Simulation summary

r2SCAN + T-matrix and Boltzmann transport predicts that lanthanum at a substitutional site in carbon (C) in Fd-3m, no. 227 (neutral charge state, 1 unpaired electron, defect concentration 1 × 10²⁰ cm⁻³) (remark: this method missed its lab check; leaves out scattering by the defect's spin or reorientation; rough, as its electronic state depends on the k-points; the force constants are rough) has an average rate of phonon scattering by defects at 4 THz from bond-stiffness changes alone of 1.0 ns⁻¹, an average rate of phonon scattering by defects at 6 THz from bond-stiffness changes alone of 6.2 ns⁻¹, an average rate of phonon scattering by defects at 8 THz from bond-stiffness changes alone of 27 ns⁻¹, an average rate of phonon scattering by defects at 12 THz from bond-stiffness changes alone of 330 ns⁻¹, an average rate of phonon scattering by defects at 16 THz from bond-stiffness changes alone of 200 ns⁻¹ and an average rate of phonon scattering by defects at 24 THz from bond-stiffness changes alone of 150 ns⁻¹. DFT (r2SCAN) gives •C(C)_3 defect near the interface of SiO2 on diamond(111) (0.9 Å into the diamond from interface 1) (remark: one site in one model; one charge is only metastable; the same calculation in HSE06 failed its lab check on Si and SiC) a transition level above valence band of diamond (+1/0) of -0.41 eV. DFT (r2SCAN) predicts that Mo substituting for Cu at the coincidence interface of Al-terminated θ-CuAl2(001) with O-terminated α-quartz SiO2(0001) (one solute atom per 1.08 nm², matched at 3:5 surface cells, rotated by 15°, SiO2 strained by 3.5% and -0.4%) (remark: not checked against measurements; an idealized interface, with no sites tried inside the SiO2; the partner has distorted; the conductor would break within itself first; the fracture surfaces are metastable; the bare oxygen-rich face may have a lower form) has an E_seg,FS (substitutional site in bulk CuAl2, solute on the CuAl2 fracture surface, negative if favourable) of -0.52 eV. DFT (LDA) predicts that zinc-blende-type AlN alloyed with Sr and Ti at cation fractions of 4.17% and 4.17%, respectively (0 GPa, Al44Sr2Ti2N48 quasirandom supercell, single configuration) (remark: not checked against measurements) has a ΔE vs. wurtzite (B4) of 67.1 meV per formula unit. ωB97X-D3(BJ) gives the gas-phase protolysis SiH(N(CH3)2)3 + N2H4 → Si(N(CH3)2)3(NHNH2) + H2 a molar activation entropy from infinitely separated reactants along the singlet reaction path at 1 bar and 298 K of -190.1 J/(mol K) and a ZPE(TS) − ΣZPE(isolated reactants) for the singlet path of -3.7 kJ/mol. DFT (PBEsol) gives an α-In2Se3-type monolayer of In2Se2Te (Se-In-Se-In-Te from the bottom) (the polar form is the one with its fourfold metal below, in the reversed form with its fourfold metal above, on the polar form's lattice) (remark: not checked against measurements; the gap closes away from the polar form, so it's sensitive to the k-mesh) an energy relative to the polar phase of 3.10 meV per 5-atom cell. RPBE//rev-vdW-DF2 predicts that the reaction Ni(EtCp)2* → Ni(EtCp)* + (EtCp)* on Al-terminated NiAl(100) (remark: this method puts whole depositions too far uphill) has a reaction energy relative to isolated adsorbed species, without coadsorbate interactions of -3.25 eV. harmonic transition-state theory on rev-vdW-DF2 gives the step MoO2F2* + Si* → MoO2F* + SiF* on Mo(110) with a preadsorbed Si coverage of 10.7 nm⁻² (1.12 nm² of surface per periodic cell) (remark: this method missed its lab check on clean surfaces' barriers; the surface itself rearranges; an adsorbed state may be short-lived; may be too fast, as any rise to the separated fragments isn't counted) a base-10 logarithm of the per-site forward rate constant in s⁻¹ at 200 °C and unit coverages of 7.3, a base-10 logarithm of the per-site forward rate constant in s⁻¹ at 300 °C and unit coverages of 8.2 and a base-10 logarithm of the per-site forward rate constant in s⁻¹ at 400 °C and unit coverages of 8.9.